First-principles data

WAlN2 (Cm) | PET-OMat-S (machine-learned potential) | bulk modulus: 281 GPa
Mo2S2SeTe (Cm) | PET-OMat-S+D3(BJ) (machine-learned potential) | bulk modulus: 61 GPa